Simulation summary

monoclinic (P21/c) Hf0.5Zr0.5O2 with Ba on 6.25% of the cation sites and Nb on 12.5% of the cation sites, stress-free, one quasi-random Hf13Zr13Nb4Ba2O64 cell by r2SCAN+rVV10 (remark: the monoclinic phase is strongly distorted) -> mean Bader charge of Nb 2.87 e, mean Bader charge of Hf 2.72 e, mean Bader charge of Zr 2.68 e, mean Bader charge of Ba 1.55 e, mean Bader charge of O -1.32 e